- ilmenite-type O$_3$SbTl: G0W0 with the Bethe-Salpeter equation (from r2SCAN) (remark: estimated for the indirect exciton, with the direct one at 4.18 eV) calculated optical gap by G0W0 and the Bethe-Salpeter equation 3.86 eV